Simulation summary

PBE gives V2Nb2CN3 (010) (Cm) (6.1 Å film) a surface formation energy of 2.20 J/m2.
MACE-MPA-0 (machine-learned potential) predicts that the (001) surface of PdSe2 (Pa-3) (9.4 Å film) has a surface formation energy of 0.19 J/m2.
PBE gives CuCo (11-20) (P-6m2) (4.9 Å film) (remark: doubtful: it includes the strain energy of another functional's geometry) a surface formation energy of 2.48 J/m2.
PBEsol predicts that the (010) surface of In3Al2GaP3As3 (Cm) (12.3 Å film) has a surface formation energy of 0.74 J/m2.
r2SCAN gives MoLiC2 (11-20) (R-3m) (4.6 Å film) a surface formation energy of 1.67 J/m2.
PBEsol predicts that the (111) surface of Cu2O (Pn-3m) (7.3 Å film) has a surface formation energy of 0.92 J/m2.
PBE+D3(BJ) predicts that the (100) surface of InGaN2 (Pmn21) (8.5 Å film) (remark: doubtful: it includes the strain energy of another functional's geometry) has a surface formation energy of 1.56 J/m2.
PET-OMat-S (machine-learned potential) gives the (010) surface of TiPtSi2 (Pmc21) (19.9 Å film) a surface formation energy of 1.53 J/m2.
PBE gives the (010) surface of Ba2Sn (Pnma) (8.5 Å film) a surface formation energy of 0.47 J/m2.
PBE gives the (110) surface of Na2CoFeF6 (C2/m) (8.9 Å film) a surface formation energy of 0.47 J/m2.
PBE gives a (110) slab of GaAs (gallium arsenide) (14.2 Å film) a surface formation energy of 0.57 J/m2. Experimentally, the (110) surface of GaAs (F-43m) has a surface energy of 0.76 J/m² ((110) face, fracture surface energy).
PBE predicts that InCuNi (11-20) (P3m1) (6.3 Å film) has a surface formation energy of 1.05 J/m2.
PBE gives wurtzite zinc selenide (11-20) (P63mc) (8.1 Å film) a surface formation energy of 0.26 J/m2. Experiment gives ZnSe (F-43m) a surface energy of 0.6 J/m² ((110) face, fracture energy, fracture experiments).
optB86b-vdW gives a (110) slab of SnWO4 (tin tungstate) (I41md) (9.5 Å film) (remark: doubtful: it includes the strain energy of another functional's geometry) a surface formation energy of 0.01 J/m2.
PET-OMAD-S (machine-learned potential) gives chalcopyrite copper gallium diselenide (110) (4.0 Å film) a surface formation energy of 0.35 J/m2.
PBE predicts that a (100) slab of Ca2CuO2Cl2 (calcium copper oxychloride) (I4/mmm) (9.6 Å film) has a surface formation energy of 0.90 J/m2.
PET-OMat-S (machine-learned potential) predicts that the (001) surface of ullmannite-type PdSbS (P213) (6.3 Å film) has a surface formation energy of 0.41 J/m2.
PBEsol gives 3C-aluminum nitride (110) (10.8 Å film) a surface formation energy of 2.44 J/m2.
SevenNet-0 (machine-learned potential) gives hexagonal NiMnGe (11-20) (6.1 Å film) a surface formation energy of 1.31 J/m2.
vdW-DF-cx predicts that Al4GeO8 (001) (C2/m) (22.7 Å film) (remark: doubtful: it includes the strain energy of another functional's geometry) has a surface formation energy of 2.11 J/m2.
PBEsol gives B20 osmium monosilicide (001) (7.1 Å film) a surface formation energy of 2.85 J/m2.
EAM (force field) predicts that ReW3 (0001) (R-3m) (3.6 Å film) has a surface formation energy of 3.07 J/m2.
PET-MAD-S 1.6+D3(BJ) (machine-learned potential) gives a (010) slab of InTe (indium monotelluride) (C2/m) (4.5 Å film) a surface formation energy of 0.32 J/m2.
rSCAN predicts that hcp copper (0001) (P63/mmc) (6.4 Å film) (remark: doubtful: it includes the strain energy of another functional's geometry) has a surface formation energy of 1.47 J/m2. Experiment gives Cu (fcc, Fm-3m) a mean surface energy of 1.75 J/m².
PET-MAD-S 1.6 (machine-learned potential) gives AlGa3InAs5 (010) (Imm2) (8.1 Å film) a surface formation energy of 0.66 J/m2.
PET-OMat-S+D3(BJ) (machine-learned potential) gives the (010) surface of Sc4AlN5 (Immm) (4.4 Å film) a surface formation energy of 1.52 J/m2.
LDA predicts that 2H AlCu3 martensite (100) (6.3 Å film) (remark: doubtful: it includes the strain energy of another functional's geometry) has a surface formation energy of 1.69 J/m2.
SevenNet-l3i5 (machine-learned potential) gives Sn2SeTe (11-20) (R-3m) (10.8 Å film) a surface formation energy of 0.31 J/m2.
PBEsol predicts that ZnMg2O3 (001) (Immm) (9.1 Å film) (remark: doubtful: it includes the strain energy of another functional's geometry) has a surface formation energy of 2.15 J/m2.
PBE+U predicts that alpha-titanium(III) oxide (0001) (9.3 Å film) (remark: doubtful: it includes the strain energy of another functional's geometry) has a surface formation energy of 1.64 J/m2.
PBEsol predicts that the (11-20) surface of CoPt2NiSi2 (R3m) (5.7 Å film) has a surface formation energy of 2.14 J/m2.
PBE gives CdHf2 (001) (I4/mmm) (6.9 Å film) a surface formation energy of 2.61 J/m2.